HSE06 hybrid DFT predicts that Ca at the Ga position next to Fe at the Ga position ($\mathrm{Ca_{Ga}}$–$\mathrm{Fe_{Ga}}$) in gallium nitride (GaN) (charge-state-specific ground-state geometry) (remark: not checked against measurements) has a ΔE^f (q = -1, E$_F$ = E$_v$, hydrostatic, ΔV/V$_0$ = -1.5%) of 226 meV, a ΔE^f (q = -1, E$_F$ = E$_v$, hydrostatic, ΔV/V$_0$ = +1.5%) of -223 meV, a change in defect formation energy at -2% biaxial strain in the (001) plane for charge state -1, with the Fermi level at the VBM of 460 meV, a change in defect formation energy at +2% biaxial strain in the (001) plane for charge state -1, with the Fermi level at the VBM of -653 meV, a change in defect formation energy at -1% strain under uniaxial stress along [100] for charge state -1, most favorable orientation, Fermi level at the VBM of 38 meV and a change in defect formation energy at +1% strain under uniaxial stress along [100] for charge state -1, most favorable orientation, Fermi level at the VBM of -126 meV.
HSE06 hybrid DFT predicts that a substitutional C dopant next to a substitutional Pt dopant ($\mathrm{C_{Si}}$–$\mathrm{Pt_{Si}}$) in silicon (Si) (charge-state-specific ground-state geometry) has a change in defect formation energy at -1.5% volumetric strain under hydrostatic deformation, charge state 0 of -264 meV, a change in defect formation energy at +1.5% volumetric strain under hydrostatic deformation, charge state 0 of 255 meV, a strain-induced change in formation energy of the defect in charge state 0, most favourable orientation, (001) biaxial strain of -2% of -503 meV, a strain-induced change in formation energy of the defect in charge state 0, most favourable orientation, (001) biaxial strain of +2% of 386 meV, a ΔE$_{form}$ (-1% strain, uniaxial stress ∥ [110], q = 0, most stable orientation) of -173 meV and a ΔE$_{form}$ (+1% strain, uniaxial stress ∥ [110], q = 0, most stable orientation) of 30 meV.
HSE06 hybrid DFT gives Be at the Al position next to S at the N position ($\mathrm{Be_{Al}}$–$\mathrm{S_{N}}$) in aluminum nitride (AlN) (charge-state-specific ground-state geometry) (remark: not checked against measurements) a ΔE^f (q = +1, E$_F$ = E$_v$, hydrostatic, ΔV/V$_0$ = -1.5%) of 189 meV, a ΔE^f (q = +1, E$_F$ = E$_v$, hydrostatic, ΔV/V$_0$ = +1.5%) of -191 meV, a change in defect formation energy at -2% biaxial strain in the (001) plane for charge state +1, with the Fermi level at the VBM of 214 meV, a change in defect formation energy at +2% biaxial strain in the (001) plane for charge state +1, with the Fermi level at the VBM of -195 meV, a change in defect formation energy at -1% strain under uniaxial stress along [100] for charge state +1, most favorable orientation, Fermi level at the VBM of 9 meV and a change in defect formation energy at +1% strain under uniaxial stress along [100] for charge state +1, most favorable orientation, Fermi level at the VBM of -45 meV.
HSE06 hybrid DFT predicts that F on C's site next to Ti on Si's site in 4H-SiC in P63mc (in its lowest form at each charge) (remark: not checked against measurements) has a ΔE^f (q = +3, E$_F$ = E$_v$, hydrostatic, ΔV/V$_0$ = -1.5%) of 172 meV, a ΔE^f (q = +3, E$_F$ = E$_v$, hydrostatic, ΔV/V$_0$ = +1.5%) of -173 meV, a change in defect formation energy at -2% biaxial strain in the (001) plane for charge state +3, with the Fermi level at the VBM of 699 meV, a change in defect formation energy at +2% biaxial strain in the (001) plane for charge state +3, with the Fermi level at the VBM of -242 meV, a change in defect formation energy at -1% strain under uniaxial stress along [100] for charge state +3, most favorable orientation, Fermi level at the VBM of 273 meV and a change in defect formation energy at +1% strain under uniaxial stress along [100] for charge state +3, most favorable orientation, Fermi level at the VBM of -3 meV.
HSE06 hybrid DFT gives Au on Ge's site in rutile GeO2 in P42/mnm (in its lowest form at each charge) (remark: the supercell may bias an open shell's anisotropy; not checked against measurements) a ΔE^f (q = -1, E$_F$ = E$_v$, hydrostatic, ΔV/V$_0$ = -1.5%) of 280 meV, a ΔE^f (q = -1, E$_F$ = E$_v$, hydrostatic, ΔV/V$_0$ = +1.5%) of -267 meV, a change in defect formation energy at -2% biaxial strain in the (001) plane for charge state -1, with the Fermi level at the VBM of 427 meV, a change in defect formation energy at +2% biaxial strain in the (001) plane for charge state -1, with the Fermi level at the VBM of -310 meV, a change in defect formation energy at -1% strain under uniaxial stress along [100], charge state -1, Fermi level at the VBM of 54 meV and a change in defect formation energy at +1% strain under uniaxial stress along [100], charge state -1, Fermi level at the VBM of -48 meV.
RPBE gives Sb on Co's site in Co in Fm-3m (remark: this method missed its lab check) a formation energy change ΔE$_{form}$ for a -1.5% hydrostatic change in cell volume of 155 meV, a formation energy change ΔE$_{form}$ for a +1.5% hydrostatic change in cell volume of -148 meV, a change in defect formation energy at -2% biaxial strain in the (111) plane of 312 meV, a change in defect formation energy at +2% biaxial strain in the (111) plane of -274 meV, a ΔE^f (σ ∥ [100], ε = -1%) of 28 meV and a ΔE^f (σ ∥ [100], ε = +1%) of -26 meV.